With r2SCAN+U, we obtain for NiCoFeO4 [#74] (temp. 600 K) a cubic forces at classical thermal displacements percent of harmonic of 23, a four phonon percent of heat carrying phonons scattering of 6 and a tunnelling percent of conductivity of 3.
With r2SCAN+rVV10, we obtain for SbSiSe3 [#148] (temp. 300 K) a cubic forces at classical thermal displacements percent of harmonic of 17, a four phonon percent of heat carrying phonons scattering of 11 and a tunnelling percent of conductivity of 12.
With r2SCAN+rVV10, we obtain for Sr4OI6 [#186] (temp. 300 K) a cubic forces at classical thermal displacements percent of harmonic of 20, a four phonon percent of heat carrying phonons scattering of 11 and a tunnelling percent of conductivity of 24.
With r2SCAN+U, we obtain for MgV4O10 [#38] (temp. 300 K) a cubic forces at classical thermal displacements percent of harmonic of 16, a four phonon percent of heat carrying phonons scattering of 27 and a tunnelling percent of conductivity of 16.
With r2SCAN+rVV10, we obtain for stibioclaudetite (SbAsO3) [#14] (temp. 300 K) a cubic forces at classical thermal displacements percent of harmonic of 15, a four phonon percent of heat carrying phonons scattering of 15 and a tunnelling percent of conductivity of 8.
With r2SCAN, we obtain for SnRuSbO6 [#102] (temp. 300 K) a cubic forces at classical thermal displacements percent of harmonic of 13, a four phonon percent of heat carrying phonons scattering of 4 and a tunnelling percent of conductivity of 1.
Calculations on CsDyZnSe3 [#63] (temp. 300 K) with r2SCAN+rVV10 yield a cubic forces at classical thermal displacements percent of harmonic of 21, a four phonon percent of heat carrying phonons scattering of 13 and a tunnelling percent of conductivity of 5.
With r2SCAN, we obtain for SrNiOS [#129] (temp. 300 K) a cubic forces at classical thermal displacements percent of harmonic of 20, a four phonon percent of heat carrying phonons scattering of 14 and a tunnelling percent of conductivity of 5.
With r2SCAN+rVV10, we obtain for 2H-WSe2 [#194] (temp. 300 K) a cubic forces at classical thermal displacements percent of harmonic of 12, a four phonon percent of heat carrying phonons scattering of 2 and a tunnelling percent of conductivity of 0.00.
With r2SCAN, we obtain for LiGeBO4 [I-4] (at 600 K) a cubic forces at classical thermal displacements percent of harmonic of 19, a four phonon percent of heat carrying phonons scattering of 9 and a tunnelling percent of conductivity of 3.
Calculations on Ca5Sn2P6 [#55] (temp. 600 K) with r2SCAN yield a cubic forces at classical thermal displacements percent of harmonic of 27, a four phonon percent of heat carrying phonons scattering of 12 and a tunnelling percent of conductivity of 25.
Calculations on RbAgSe4 [#19] (temp. 300 K) with r2SCAN+rVV10 yield a cubic forces at classical thermal displacements percent of harmonic of 26, a four phonon percent of heat carrying phonons scattering of 10 and a tunnelling percent of conductivity of 27.